Simulation summary

r2SCAN+rVV10 gives Rb4AgBr5 (space group I4) a shortest Ag–Br bond length of 2.78 angstrom and a shortest Rb–Br bond length of 3.27 angstrom.
DFT (r2SCAN) gives LaYRhCu (space group Amm2) a shortest Rh–Cu bond length of 2.72 angstrom, a shortest La–Rh bond length of 2.99 angstrom and a shortest Y–Cu bond length of 2.99 angstrom.
r2SCAN+U+rVV10 predicts that PbCoBr4 (space group Cmcm) has a shortest Co–Br bond length of 2.39 angstrom and a shortest Pb–Br bond length of 2.99 angstrom.
DFT (r2SCAN) gives AgGa9Al2 (space group C2/m) a shortest Ag–Al bond length of 2.70 angstrom, a NN Ga–Ga separation of 2.70 angstrom and a shortest Ag–Ga bond length of 2.71 angstrom.
DFT (r2SCAN) predicts that Ba4PtZn3 (space group Pmm2) has a shortest Pt–Zn bond length of 2.62 angstrom, a NN Zn–Zn separation of 2.64 angstrom, a shortest Ba–Pt bond length of 3.25 angstrom and a shortest Ba–Zn bond length of 3.30 angstrom.
r2SCAN+rVV10 predicts that La4CBi2 (space group P21/m) has a shortest La–C bond length of 2.35 angstrom and a shortest La–Bi bond length of 3.28 angstrom.
DFT (r2SCAN) predicts that YRh4In3 (space group P4/mmm) has a shortest Rh–In bond length of 2.77 angstrom and a shortest Y–Rh bond length of 2.87 angstrom.
DFT (r2SCAN) predicts that Ba2PdGa3 (space group Fmmm) has a NN Ga–Ga separation of 2.51 angstrom, a shortest Pd–Ga bond length of 2.55 angstrom, a shortest Ba–Pd bond length of 3.41 angstrom and a shortest Ba–Ga bond length of 3.48 angstrom.
r2SCAN+U+rVV10 gives Tl2CrI6 (space group Fm-3m) a shortest Cr–I bond length of 2.70 angstrom and a shortest Tl–I bond length of 3.87 angstrom.
DFT (r2SCAN) gives Rh2ZnGa (space group Pmma) a shortest Rh–Ga bond length of 2.52 angstrom and a shortest Rh–Zn bond length of 2.59 angstrom.
DFT (r2SCAN) predicts that Hf4ZnGa11 (space group P4mm) has a NN Ga–Ga separation of 2.78 angstrom, a shortest Hf–Ga bond length of 2.78 angstrom and a shortest Hf–Zn bond length of 2.78 angstrom.
DFT (r2SCAN) predicts that Ti2W2Rh (space group I4/mmm) has a NN W–W separation of 2.68 angstrom and a shortest Ti–Rh bond length of 2.70 angstrom.
DFT (r2SCAN) gives FeCo3 (space group P63/mmc) a NN Co–Co separation of 2.46 angstrom and a shortest Fe–Co bond length of 2.47 angstrom.
r2SCAN+U+rVV10 predicts that Rb2MnCl6 (space group Fm-3m) has a shortest Mn–Cl bond length of 2.29 angstrom and a shortest Rb–Cl bond length of 3.45 angstrom.
r2SCAN+rVV10 gives KHfSe2F (space group P21/m) a shortest Hf–F bond length of 1.97 angstrom, a shortest K–F bond length of 2.57 angstrom and a shortest Hf–Se bond length of 2.62 angstrom.
DFT (r2SCAN) gives LaTcO4Br (space group C2/m) a shortest Tc–O bond length of 1.72 angstrom, a shortest La–O bond length of 2.44 angstrom and a shortest La–Br bond length of 3.02 angstrom.
r2SCAN+rVV10 predicts that Cs4CuP2Cl12 (space group C2/m) has a shortest P–Cl bond length of 2.14 angstrom, a shortest Cu–Cl bond length of 2.29 angstrom and a shortest Cs–Cl bond length of 3.46 angstrom.
r2SCAN+rVV10 predicts that La3Sb2Te (space group P-3m1) has a shortest La–Sb bond length of 3.20 angstrom and a shortest La–Te bond length of 3.30 angstrom.
DFT (r2SCAN) gives ordered Zr0.5Ti0.5O2 (space group I41/a) a shortest Ti–O bond length of 1.85 angstrom and a shortest Zr–O bond length of 2.14 angstrom.
r2SCAN+rVV10 gives Y8SiBi3Te4 (space group R-3m) a shortest Y–Si bond length of 2.90 angstrom, a shortest Y–Bi bond length of 3.07 angstrom and a shortest Y–Te bond length of 3.10 angstrom.
r2SCAN+rVV10 predicts that C6H6O2S (space group P21/c) has a shortest H–O bond length of 0.99 angstrom, a shortest C–H bond length of 1.08 angstrom, a shortest C–O bond length of 1.34 angstrom, a NN C–C separation of 1.35 angstrom and a shortest C–S bond length of 1.68 angstrom.
r2SCAN+rVV10 predicts that RhTe6I3 (space group R-3c) has a shortest Rh–Te bond length of 2.69 angstrom and a shortest Te–I bond length of 3.09 angstrom.
DFT (r2SCAN) predicts that ScHfFeCo (space group F-43m) has a shortest Hf–Fe bond length of 2.71 angstrom, a shortest Sc–Co bond length of 2.71 angstrom and a shortest Sc–Fe bond length of 2.71 angstrom.
r2SCAN+rVV10 predicts that ordered Rb0.5K0.5ZnP (space group P-3m1) has a shortest Zn–P bond length of 2.34 angstrom, a shortest K–Zn bond length of 3.43 angstrom and a shortest Rb–P bond length of 3.56 angstrom.